Simulation summary

MnAuSe4 (P2/m), Br substituting for Se (next to 2 Au and 1 Mn), 12.5% Br | r²SCAN | electronic density of states near the Fermi level (within about 0.4 eV): 0.402 states/eV per atom | degree of spin polarisation around EF: 7.52 % | total spin moment per cell: 4.888 μ_B | largest atomic spin magnetic moment: 3.164 μ_B
tetragonal Y2ScAs2 (P4/mbm), neutral arsenic interstitial (As_{i}), cell size N_atoms = 30 | AM05 | electronic density of states near the Fermi level (within about 0.4 eV): 0.639 states/eV per atom
HfNiZn11 (P-1), neutral O interstitial, 26-atom cell | SG4 | electronic density of states near the Fermi level (within about 0.4 eV): 0.304 states/eV per atom
monoclinic La5TlSeS3 (Cm) | PBEsol | electronic density of states near the Fermi level (within about 0.4 eV): 0.500 states/eV per atom | alloy formation enthalpy from the I4/m parent compounds La5TlSe4 and La5TlS4: 4.616 meV per atom
tetragonal MgZr2Pd9 (P4/mmm) | HSE06 | electronic density of states near the Fermi level (within about 0.4 eV): 0.273 states/eV per atom
tetragonal Ta3NbRu4 (I4/mmm) | optB88-vdW | electronic density of states near the Fermi level (within about 0.4 eV): 1.048 states/eV per atom
D019 Ti3Sn (P63/mmc), Ag substituting for Sn, 16.7% Ag | LDA (remark: doubtful: the average over energy may be far from the value at the Fermi level itself, and can even change the other way) | electronic density of states near the Fermi level (within about 0.4 eV): 1.168 states/eV per atom
Ti2NbC2N (I4mm), neutral C interstitial, 30-atom cell | HSE06 | electronic density of states near the Fermi level (within about 0.4 eV): 0.268 states/eV per atom
YTi2Rh2 (I4/mmm), neutral Ti vacancy, 25-atom cell | HSE12s | electronic density of states near the Fermi level (within about 0.4 eV): 0.766 states/eV per atom
tetragonal Ti4Zn (I4/mmm) | HISS | electronic density of states near the Fermi level (within about 0.4 eV): 0.703 states/eV per atom
SrHfP2 (R3m), Ge substituting for P (6-fold site), 1 in 14 | r²SCAN | electronic density of states near the Fermi level (within about 0.4 eV): 0.207 states/eV per atom
trigonal ScRu3Sn2 (P-3m1), neutral tin vacancy (V_{Sn}) (site 2 of 3), cell size N_atoms = 36 | r2SCAN-L (remark: doubtful) | electronic density of states near the Fermi level (within about 0.4 eV): 0.742 states/eV per atom
hexagonal Ca2Mg3Ir (P6_3/mmc) | PBEsol | electronic density of states near the Fermi level (within about 0.4 eV): 0.593 states/eV per atom | G_VRH: 23.45 GPa | VRH-averaged elastic modulus E: 60.96 GPa | elastic modulus C11: 71.51 GPa | elastic modulus C12: 35.63 GPa | elastic modulus C13: 36.79 GPa
Ag7Cu (Cmmm) | LDA | electronic density of states near the Fermi level (within about 0.4 eV): 0.261 states/eV per atom
Zr4GaPN2 (P-6m2), neutral P interstitial, 32-atom cell | LDA | electronic density of states near the Fermi level (within about 0.4 eV): 0.334 states/eV per atom
trigonal HfSeTe (P3m1), arsenic incorporated on the selenium sublattice (As_{Se}) (site 1 of 4), substituted fraction x = 1/16 | HSE06+D3(BJ) | electronic density of states near the Fermi level (within about 0.4 eV): 0.130 states/eV per atom